Calculated properties

| Crystal | System | Functional | Metastable (2+/+) double donor level above the valence band [eV] | Metastable (2+/+) double donor level below the conduction band [eV] | Metastable (+/0) donor level above the valence band [eV] | Metastable (+/0) donor level below the conduction band [eV] | Metastable (0/−) acceptor level above the valence band [eV] | Metastable (0/−) acceptor level below the conduction band [eV] |
|---|---|---|---|---|---|---|---|---|
| monoclinic hafnium dioxide | F(O)-H(i) | HSE06 | 5.30 | 0.39 | 2.23 | 3.45 | 5.64 | 0.05 |